Calculated properties

Within DFT-r2SCAN, Sb substituting for V in Ta2VO6 [P42/mnm] (1 in 4) (remark: not the ground state; doubtful: the moment doesn't fit the electron count, so bands are partly filled on this k-mesh) is found to have a net spin moment of the cell of 9.036 μB and a largest spin moment on one atom of 2.253 μB.
Within BLYP, a neutral Os interstitial in Sr2OsH6 [Fm-3m] (72-atom cell) (remark: doubtful: the moment doesn't fit the electron count, so bands are partly filled on this k-mesh) is found to have a net spin moment of the cell of 1.893 μB and a largest spin moment on one atom of 0.855 μB.
A neutral indium vacancy defect (site 1 of 2) in GaIn2N3 [R3] (24-atom cell) was studied in DFT-PBEsol, where its net spin moment of the cell equals 2.918 μB and its largest spin moment on one atom equals 0.542 μB.
Within DFT (LDA), As substituting for Te in Ra2TeF2 [I4/mmm] (1 in 5) is found to have a net spin moment of the cell of 1 μB and a largest spin moment on one atom of 0.583 μB.
Within HLE16, a magnesium-for-gold substitution in sodium aurate [Cmcm] (1 in 8) is found to have a net spin moment of the cell of 1.003 μB and a largest spin moment on one atom of 0.151 μB.
Within DFT-r2SCAN, a copper-for-titanium substitution in columbite titania (25% Cu) is found to have a net spin moment of the cell of 1 μB and a largest spin moment on one atom of 0.597 μB.
An antimony-for-tellurium substitution in SiTe3Y [P-31m] (1 in 18) was studied in r2SCAN+D3(BJ), where its net spin moment of the cell equals 1 μB and its largest spin moment on one atom equals 0.270 μB.
Within DFT-r2SCAN, a zinc-for-lithium substitution in Li2Na2O4Ru [C2/m] (1 in 6) (remark: not the ground state) is found to have a net spin moment of the cell of 5 μB and a largest spin moment on one atom of 1.095 μB.
A tin-for-aluminum substitution (15-fold site) in Al2Fe3Si3 [P-1] (1 in 8) was studied in DFT-PBEsol, where its net spin moment of the cell equals 1 μB and its largest spin moment on one atom equals 0.186 μB.
The neutral titanium self-interstitial in S8Sn2TiV [C2/m] (24-atom cell) was studied in DFT-HSE06, where its net spin moment of the cell equals 4.68 μB and its largest spin moment on one atom equals 1.908 μB.
A tin-for-cadmium substitution in chalcopyrite cadmium silicon arsenide (1 in 8) was studied in DFT-r2SCAN (remark: doubtful), where its net spin moment of the cell equals 0.296 μB and its largest spin moment on one atom equals 0.047 μB.
Within DFT-PBEsol, a cadmium-for-vanadium substitution in ilmenite-type CuO3V [R-3] (1 in 8) is found to have a net spin moment of the cell of 3 μB and a largest spin moment on one atom of 0.346 μB.
A neutral Mo interstitial in WMoSe4 [P-6m2] (24-atom cell) was studied in DFT-r2SCAN (remark: doubtful: the moment doesn't fit the electron count, so bands are partly filled on this k-mesh), where its net spin moment of the cell equals 0.873 μB and its largest spin moment on one atom equals 0.486 μB.
Within DFT (LDA), a bismuth-for-tellurium substitution (next to 4 Zn) in CdMgTe4Zn2 [P3m1] (1 in 16) (remark: doubtful) is found to have a net spin moment of the cell of 0.006 μB and a largest spin moment on one atom of 0.002 μB.
Within DFT (LDA), a neutral Se-on-V antisite in MoVSe4 [Pmma] (24-atom cell) (remark: doubtful) is found to have a net spin moment of the cell of 0.002 μB.
A neutral antimony vacancy defect in As3Ga6PSb2 [C222] (24-atom cell) was studied in DFT-PBEsol (remark: doubtful: it relaxed to a cell whose proportions differ from the given one's by over 8%), where its net spin moment of the cell equals 0.328 μB and its largest spin moment on one atom equals 0.046 μB.